Simulation summary

[a calculation of effective masses (r²SCAN on HSE06's structure, without spin-orbit coupling)] N-niobium pentoxide: electron density-of-states effective mass = 0.83 m_0, valence-band DOS effective mass = 9.60 m_0, avg. mh* = 11.28 m_0, smallest splitting between the lowest and next conduction bands near the conduction band minimum = 0.11 eV, minimum directional electron effective mass = 0.41 m_0, m*e along the heaviest axis = 1.66 m_0; vs expt.: Nb2O5 (phase not stated): electron mass 3 m_e (density-of-states)
[r²SCAN+rVV10] CsHgI3 [Pmma, orthorhombic]: electron density-of-states effective mass = 0.38 m_0, valence-band DOS effective mass = 6.33 m_0, smallest splitting between the lowest and next conduction bands near the conduction band minimum = 0.25 eV, minimum directional electron effective mass = 0.28 m_0, m*e along the heaviest axis = 0.56 m_0, absolute CBM offset between spin channels = 0.00 eV
[r²SCAN+rVV10, without spin-orbit coupling, at 300 K] aluminum arsenite [R-3, rhombohedral]: electron density-of-states effective mass = 5.14 m_0, valence-band DOS effective mass = 1.24 m_0
[a calculation of effective masses (r²SCAN on HSE06's structure, without spin-orbit coupling)] zircon-type scandium phosphate: electron density-of-states effective mass = 17.80 m_0, valence-band DOS effective mass = 3.95 m_0, avg. mh* = 2.60 m_0, smallest splitting between the lowest and next conduction bands near the conduction band minimum = 0.00 eV, minimum directional electron effective mass = 3.18 m_0, m*e along the heaviest axis = 23.43 m_0
[a calculation of effective masses (r²SCAN on HSE06's structure, without spin-orbit coupling)] Zn4Te3Se [P-43m, cubic]: electron density-of-states effective mass = 0.12 m_0, valence-band DOS effective mass = 1.69 m_0, avg. mh* = 0.55 m_0, smallest splitting between the lowest and next conduction bands near the conduction band minimum = 1.21 eV, minimum directional electron effective mass = 0.13 m_0, m*e along the heaviest axis = 0.13 m_0
[r²SCAN+rVV10] strontium hexafluorozirconate [Cmme, orthorhombic]: electron density-of-states effective mass = 9.83 m_0, valence-band DOS effective mass = 4.41 m_0, smallest splitting between the lowest and next conduction bands near the conduction band minimum = 0.06 eV, minimum directional electron effective mass = 6.89 m_0, m*e along the heaviest axis = 34.75 m_0, absolute CBM offset between spin channels = 0.00 eV
[r²SCAN] Y3Ga5O12 [Ia-3d]: electron density-of-states effective mass = 0.35 m_0, valence-band DOS effective mass = 14.37 m_0, smallest splitting between the lowest and next conduction bands near the conduction band minimum = 1.08 eV, minimum directional electron effective mass = 0.35 m_0, m*e along the heaviest axis = 0.35 m_0, absolute CBM offset between spin channels = 0.00 eV
[r²SCAN+rVV10] YInTe3 [R3m, rhombohedral]: electron density-of-states effective mass = 1.00 m_0, valence-band DOS effective mass = 1.53 m_0, smallest splitting between the lowest and next conduction bands near the conduction band minimum = 1.21 eV, minimum directional electron effective mass = 0.39 m_0, m*e along the heaviest axis = 0.41 m_0, absolute CBM offset between spin channels = 0.00 eV
[r²SCAN] Mg5(AsO4)3F [P6_3/m, hexagonal]: electron density-of-states effective mass = 0.43 m_0, valence-band DOS effective mass = 12.10 m_0, smallest splitting between the lowest and next conduction bands near the conduction band minimum = 1.86 eV, minimum directional electron effective mass = 0.41 m_0, m*e along the heaviest axis = 0.49 m_0, absolute CBM offset between spin channels = 0.00 eV
[r²SCAN+rVV10] KCdGeAs2 [P-1, triclinic]: electron density-of-states effective mass = 0.64 m_0, valence-band DOS effective mass = 2.48 m_0, smallest splitting between the lowest and next conduction bands near the conduction band minimum = 0.38 eV, minimum directional electron effective mass = 0.25 m_0, m*e along the heaviest axis = 1.46 m_0, absolute CBM offset between spin channels = 0.00 eV
[r²SCAN+rVV10] Y2BeO4 [Pnma, orthorhombic]: electron density-of-states effective mass = 0.54 m_0, valence-band DOS effective mass = 3.15 m_0, smallest splitting between the lowest and next conduction bands near the conduction band minimum = 0.39 eV, minimum directional electron effective mass = 0.40 m_0, m*e along the heaviest axis = 0.67 m_0, absolute CBM offset between spin channels = 0.00 eV
[r²SCAN+rVV10] Ga4Se3S [P63mc]: electron density-of-states effective mass = 1.24 m_0, valence-band DOS effective mass = 0.89 m_0, smallest splitting between the lowest and next conduction bands near the conduction band minimum = 0.00 eV, minimum directional electron effective mass = 0.39 m_0, m*e along the heaviest axis = 0.51 m_0, absolute CBM offset between spin channels = 0.00 eV
[r²SCAN] TiPN3 [C2/c, monoclinic]: electron density-of-states effective mass = 3.54 m_0, valence-band DOS effective mass = 1.77 m_0, smallest splitting between the lowest and next conduction bands near the conduction band minimum = 0.00 eV, minimum directional electron effective mass = 1.07 m_0, m*e along the heaviest axis = 1.38 m_0, absolute CBM offset between spin channels = 0.00 eV
[a calculation of effective masses (r²SCAN on HSE06's structure, without spin-orbit coupling)] Sr7Mo4O19 [C2/m, monoclinic]: electron density-of-states effective mass = 3.59 m_0, valence-band DOS effective mass = 9.71 m_0, avg. mh* = 11.18 m_0, smallest splitting between the lowest and next conduction bands near the conduction band minimum = 0.01 eV, minimum directional electron effective mass = 0.60 m_0, m*e along the heaviest axis = 22.09 m_0
[r²SCAN+rVV10] Sc3InS6 [I4_1/amd, tetragonal]: electron density-of-states effective mass = 0.39 m_0, valence-band DOS effective mass = 5.15 m_0, smallest splitting between the lowest and next conduction bands near the conduction band minimum = 0.35 eV, minimum directional electron effective mass = 0.38 m_0, m*e along the heaviest axis = 0.48 m_0, absolute CBM offset between spin channels = 0.00 eV
[a calculation of effective masses (r²SCAN on HSE06's structure, without spin-orbit coupling)] AsTeSe2 [P1, triclinic]: electron density-of-states effective mass = 2.70 m_0, valence-band DOS effective mass = 5.38 m_0, avg. mh* = 2.96 m_0, smallest splitting between the lowest and next conduction bands near the conduction band minimum = 0.17 eV, minimum directional electron effective mass = 0.60 m_0, m*e along the heaviest axis = 5.65 m_0
[a calculation of effective masses (r²SCAN on HSE06's structure, without spin-orbit coupling)] CsZr2(AsO4)3 [R-3c, rhombohedral]: electron density-of-states effective mass = 12.81 m_0, valence-band DOS effective mass = 5.37 m_0, avg. mh* = 7.21 m_0, smallest splitting between the lowest and next conduction bands near the conduction band minimum = 0.00 eV, minimum directional electron effective mass = 4.28 m_0, m*e along the heaviest axis = 7.85 m_0
[r²SCAN+rVV10, without spin-orbit coupling, at 300 K] Al5As3S3 [Pmm2]: electron density-of-states effective mass = 0.42 m_0, valence-band DOS effective mass = 1.10 m_0
[r²SCAN+rVV10] BaCdF4 [I4_1/amd, tetragonal]: electron density-of-states effective mass = 0.52 m_0, valence-band DOS effective mass = 11.31 m_0, smallest splitting between the lowest and next conduction bands near the conduction band minimum = 2.83 eV, minimum directional electron effective mass = 0.51 m_0, m*e along the heaviest axis = 0.54 m_0, absolute CBM offset between spin channels = 0.00 eV
[r²SCAN] rutile tin dioxide: electron density-of-states effective mass = 0.22 m_0, valence-band DOS effective mass = 1.52 m_0, smallest splitting between the lowest and next conduction bands near the conduction band minimum = 4.90 eV, minimum directional electron effective mass = 0.20 m_0, m*e along the heaviest axis = 0.24 m_0, absolute CBM offset between spin channels = 0.00 eV; vs expt.: electron mass 0.3 m_e (density-of-states)
[r²SCAN] PbAs2O6 [P-31m]: electron density-of-states effective mass = 0.38 m_0, valence-band DOS effective mass = 1.10 m_0, smallest splitting between the lowest and next conduction bands near the conduction band minimum = 2.07 eV, minimum directional electron effective mass = 0.37 m_0, m*e along the heaviest axis = 0.42 m_0, absolute CBM offset between spin channels = 0.00 eV
[r²SCAN] CaGe4O9 [C2]: electron density-of-states effective mass = 0.37 m_0, valence-band DOS effective mass = 18.53 m_0, smallest splitting between the lowest and next conduction bands near the conduction band minimum = 2.75 eV, minimum directional electron effective mass = 0.34 m_0, m*e along the heaviest axis = 0.40 m_0, absolute CBM offset between spin channels = 0.00 eV
[r²SCAN] monoclinic indium germanate: electron density-of-states effective mass = 0.27 m_0, valence-band DOS effective mass = 5.13 m_0, smallest splitting between the lowest and next conduction bands near the conduction band minimum = 4.44 eV, minimum directional electron effective mass = 0.26 m_0, m*e along the heaviest axis = 0.29 m_0, absolute CBM offset between spin channels = 0.00 eV
[r²SCAN, without spin-orbit coupling, at 300 K] ScGaO3 [C2/m, monoclinic]: electron density-of-states effective mass = 0.48 m_0, valence-band DOS effective mass = 5.66 m_0
[r²SCAN] In3Al5O12 [Ia-3d, cubic]: electron density-of-states effective mass = 0.31 m_0, valence-band DOS effective mass = 20.91 m_0, smallest splitting between the lowest and next conduction bands near the conduction band minimum = 1.91 eV, minimum directional electron effective mass = 0.31 m_0, m*e along the heaviest axis = 0.31 m_0, absolute CBM offset between spin channels = 0.00 eV
[r²SCAN, without spin-orbit coupling, at 300 K] CaSc2Se4 [Fd-3m, cubic]: electron density-of-states effective mass = 1.10 m_0, valence-band DOS effective mass = 6.26 m_0
[r²SCAN+rVV10, without spin-orbit coupling, at 300 K] CdSbSe2Cl [C2/m, monoclinic]: electron density-of-states effective mass = 0.37 m_0, valence-band DOS effective mass = 2.08 m_0
[r²SCAN+rVV10] MgCd7Te8 [F-43m, cubic]: electron density-of-states effective mass = 0.11 m_0, valence-band DOS effective mass = 1.83 m_0, smallest splitting between the lowest and next conduction bands near the conduction band minimum = 0.80 eV, minimum directional electron effective mass = 0.11 m_0, m*e along the heaviest axis = 0.11 m_0, absolute CBM offset between spin channels = 0.00 eV
[r²SCAN+rVV10] cesium silver antimony chloride double perovskite [Fm-3m, cubic]: electron density-of-states effective mass = 0.93 m_0, valence-band DOS effective mass = 1.12 m_0, smallest splitting between the lowest and next conduction bands near the conduction band minimum = 1.87 eV, minimum directional electron effective mass = 0.37 m_0, m*e along the heaviest axis = 0.37 m_0, absolute CBM offset between spin channels = 0.00 eV
[r²SCAN] SrCdS2 [Pnma, orthorhombic]: electron density-of-states effective mass = 0.30 m_0, valence-band DOS effective mass = 3.81 m_0, smallest splitting between the lowest and next conduction bands near the conduction band minimum = 0.26 eV, minimum directional electron effective mass = 0.27 m_0, m*e along the heaviest axis = 0.42 m_0, absolute CBM offset between spin channels = 0.00 eV
[a calculation of effective masses (r²SCAN on HSE06's structure, without spin-orbit coupling)] Bi14WO24 [P1, triclinic]: electron density-of-states effective mass = 1.47 m_0, valence-band DOS effective mass = 8.15 m_0, avg. mh* = 8.32 m_0, smallest splitting between the lowest and next conduction bands near the conduction band minimum = 0.21 eV, minimum directional electron effective mass = 0.89 m_0, m*e along the heaviest axis = 1.93 m_0